6-coordinate surface site on α-AlF3(01-12), reaction Al* + 3 F* + pyridine(g) → Al vacancy + AlF3(py)(g) (py = pyridine) at a top Al atom (originally bonded to 6 F), 1.92 nm² slab cell / rev-vdW-DF2//r²SCAN+rVV10 (remark: not checked against measurements) / overall reaction energy per atom removed 2.98 eV
periodic bulk crystal of ScF3 (space group Pm-3m), etch reaction ScF3(s) + Hdmae(g) → ScF2(dmae)(g) + HF(g) (dmae = 2-dimethylaminoethoxide) / ωB97M-V//r²SCAN+rVV10 (remark: only r2SCAN+rVV10 has a lab check's verdict) / overall reaction energy per atom removed 3.30 eV
a-GaF3, reaction Ga* + 3 F* + 2 HCOOH(g) → Ga vacancy + GaF(HCOO)2(g) + 2 HF(g) at a top Ga atom (originally bonded to 5 F), 1.39 nm² slab cell / r²SCAN+rVV10 (remark: this method missed its lab check on which materials etch; one site of one small amorphous model) / overall reaction energy per atom removed 2.49 eV
clean (010) facet of β-Ga2O3, reaction Ga* + 3 Hdmae(g) → Ga vacancy holding 3 H + Ga(dmae)3(g) (dmae = 2-dimethylaminoethoxide) at a top Ga atom (originally bonded to 3 O), 1.37 nm² slab cell / r²SCAN+rVV10 (remark: this method missed its lab check on which materials etch; the surface is metastable, as it has a lower form) / overall reaction energy per atom removed -3.56 eV
(-111)-oriented HfF4 surface, reaction Hf* + 4 F* + 3 Hhfac(g) → Hf vacancy + HfF(hfac)3(g) + 3 HF(g) at a top Hf atom (originally bonded to 6 F), 1.78 nm² slab cell / ωB97M-V//r²SCAN+rVV10 (remark: r2SCAN+rVV10 missed its lab check on which materials etch) / overall reaction energy per atom removed 2.19 eV
periodic bulk crystal of Cu2O (space group Pn-3m), etch reaction 1/2 Cu2O(s) + HCl(g) + 2 pyridine(g) → CuCl(py)2(g) + 0.5 H2O(g) (py = pyridine) / RPBE//r²SCAN+rVV10 (remark: only r2SCAN+rVV10 has a lab check's verdict) / overall reaction energy per atom removed -0.86 eV
fluorinated monoclinic ZrO2(-111), with 18.0 F per nm², reaction Zr* + 4 F* + 4 CF3COOH(g) → Zr vacancy + Zr(CF3COO)4(g) + 4 HF(g) at a top Zr atom (originally bonded to 6 F; already out on the surface, 6.4 Å from its lattice site), in a rebuilt form of the surface, 1.33 nm² cell / rev-vdW-DF2//r²SCAN+rVV10 (remark: r2SCAN+rVV10 missed its lab check on which materials etch; the surface has many rebuilt forms, and lower ones may exist; the surface is metastable, as it has a lower form) / overall reaction energy per atom removed 3.04 eV
NiCl2(10-14) with a single NiCl2 unit added, reaction Ni* + 2 Cl* + 2 H(Me2amd)(g) → Ni(Me2amd)2(g) + 2 HCl(g) (Me2amd = N,N'-dimethylacetamidinate) at the added Ni atom (originally bonded to 4 Cl), 1.44 nm² slab cell / ωB97M-V//r²SCAN+rVV10 (remark: r2SCAN+rVV10 missed its lab check on which materials etch) / overall reaction energy per atom removed 2.00 eV
periodic bulk crystal of Fe2O3 (space group R-3c), etch reaction 1/2 Fe2O3(s) + 3 Hhfac(g) → Fe(hfac)3(g) + 1.5 H2O(g) / rev-vdW-DF2//r²SCAN+rVV10 (remark: only r2SCAN+rVV10 has a lab check's verdict; another spin state is close in energy) / overall reaction energy per atom removed 0.04 eV
fluorine-passivated α-Al2O3(0001) with 10.2 fluorine atoms per nm², reaction Al* + 3 F* + Al(CH3)3(g) → Al vacancy + AlF2(CH3)(g) + AlF(CH3)2(g) at a top Al atom (originally bonded to 3 F and 3 O), reconstructed surface, 1.37 nm² cell / ωB97M-V//r²SCAN+rVV10 (remark: r2SCAN+rVV10 missed its lab check on which materials etch; the surface has many rebuilt forms, and lower ones may exist) / overall reaction energy per atom removed 4.23 eV